DFT results

According to r2SCAN, BaPtGeSi<sub>2</sub> (space group I4mm) has a nearest neighbours (Pt–Si) of 2.45 Å, a nearest neighbours (Ge–Si) of 2.66 Å and a nearest neighbours (Ba–Ge) of 3.33 Å.

At the r2SCAN level, Sc5Te (space group Cm) shows an elastic constant (C46) of -7.7 GPa.